Crystal	Space group	Functional	Result
Ta2NbAsB2	Amm2	LDA	ΔE$_{f}$ -0.1 eV atom⁻¹
YAsO$_{2}$S	P3m1, No. 156	TASK	m$_{h}$* (harmonic average over directions) 0.671 mₑ
Mo2RhNi	Pmmm	LDA	density of states N(E) averaged over approximately E$_{F}$ ± 0.2 eV 0.783 states/eV per atom; mean carrier speed at the Fermi energy 3.614 10⁵ m/s
BiSr4Rb3KAs3	I4mm	r2SCAN+SOC	ΔE$_{f}$ -0.9 eV atom⁻¹